Calculations on the reaction O-H* + HfCp(OMe)3 → O-Hf(C5H5)(OMe)2* + MeOH (HfCp(OMe)3 = (cyclopentadienyl)trimethoxohafnium) on β-Si₃N₄(0001) slab carrying 6.0 OH and 6.0 NH surface groups per nm² (surface cell area 1.50 nm²) with ωB97M-V//r2SCAN+rVV10 (remark: r2SCAN+rVV10 missed its lab check on barriers; the slab has a lower form) yield an activation barrier relative to the adsorbed state of 0.32 eV and a TS energy relative to separated reactants of -0.98 eV.
Calculations on the reaction C8H11O2Si* + H2 → C8H12O2Si + H* at a full inhibitor layer of trimethoxy(phenyl)silane (bound by SiPh(OMe)3 + H* → SiC8H11O2* + CH4O; 2.1 per nm²) on amorphous SiO2 with 4.1 OH per nm² (1.45 nm² cell) with HSE06-D3(BJ)//r2SCAN+rVV10 (remark: r2SCAN+rVV10 missed its lab check on layers' densities and losses; one patch of a glass that a learned potential made; the slab has a lower form) yield an activation barrier relative to the adsorbed state of 2.57 eV, a TS energy relative to separated reactants of 2.51 eV, a reaction energy with the products still adsorbed, referenced to the separated reactants of 1.08 eV, an overall reaction energy, separated reactants to separated products of 1.87 eV and a by-product desorption energy of 0.79 eV.
With RPBE//r2SCAN+rVV10, we obtain for the ligand transfer F* + SiHCl(CH3)2 → Cl* + SiHF(CH3)2, which hands Cl to a top Zr atom (originally bonded to 6 F) on β-ZrF₄ (1̄11) facet (1.80 nm² supercell) (remark: r2SCAN+rVV10 missed its lab check on barriers; the barrier may be largely the molecule's release from another site) an Ea from the adsorbed state of 0.81 eV, a TS energy relative to separated reactants of 1.13 eV, a reverse activation energy from the adsorbed products of 0.62 eV and an effective barrier including desorption, defined as the largest rise from any state to a later state of 1.13 eV.
Calculations on the reaction Mo(CO)6 → Mo(CO)5* + CO* (dissociative adsorption) on adsorbate-free Mo(110) (1.12 nm² supercell) with r2SCAN+rVV10 (remark: this method missed its lab check on barriers; a higher saddle may lie on the way; the saddle covers only a later part of the step) yield an activation energy from the start of the reaction path of 0.03 eV, a transition state energy with respect to the isolated reactants of -5.32 eV and a barrier for the reverse reaction of 0.45 eV.
Calculations on the reaction Ga(C2H5)2* → GaC2H5* + H* + C2H4(g) (β-hydride elimination; the group's β H atom goes to a surface Si atom that is three or more bonds from its site) at the two atoms of one dimer (Si-Ga(C2H5)2 and Si-H) on otherwise clean Si(001)-(2×1) surface (2.36 nm² supercell) with RPBE//r2SCAN+rVV10 (remark: not checked against measurements; the surface rearranged as it relaxed) yield an activation energy from the start of the reaction path of 0.40 eV and a reverse activation energy from the adsorbed products of 0.74 eV.
Calculations on the etch step *CoI + *I → CoI2(g) (the Co is an adatom, and takes I from the terrace) on Co(0001) with 1.2 I per nm² on its terrace (0.84 nm² cell) with r2SCAN+rVV10 (remark: not checked against measurements) yield a forward activation energy of 0.07 eV and a reverse activation energy from the adsorbed products of 0.05 eV.
Calculations on the etch step *NbO + *F → NbOF(g) (the Nb is an adatom, and takes F from the terrace) on Nb(110) with a terrace F density of 7.3 per nm² (1.23 nm² supercell) with r2SCAN+rVV10 (remark: not checked against measurements) yield a forward activation energy of 0.44 eV and a reverse activation energy from the adsorbed products of 0.29 eV.
With r2SCAN+rVV10, we obtain for the reaction Ga(CH3)3(g) → Ga(CH3)2* + CH3* (dissociative adsorption) at the two atoms of one dimer (bare Ge and bare Ge) on otherwise H-covered Si(001)-2×1 (2.36 nm² cell) (remark: this method missed its lab check on barriers; no saddle was found; the barrier from the intact adsorbed state is unknown) an activation energy from the start of the reaction path of 0.00 eV.